1. La2InTe (Cmcm): r²SCAN lattice constant a 4.740 Å, lattice constant b 25.10 Å, lattice constant c 4.552 Å, density 6.380 g/cm³, mean distance to the nearest neighbour 3.173 Å
2. Na2H2ClF3 (Pm), +3% biaxial strain in the (001) plane: HSE lattice constant a 5.072 Å, lattice constant b 3.755 Å, lattice constant c 6.568 Å, density 1.864 g/cm³, mean distance to the nearest neighbour 1.472 Å, shortest distance from Na to its first shell of neighbours 2.256 Å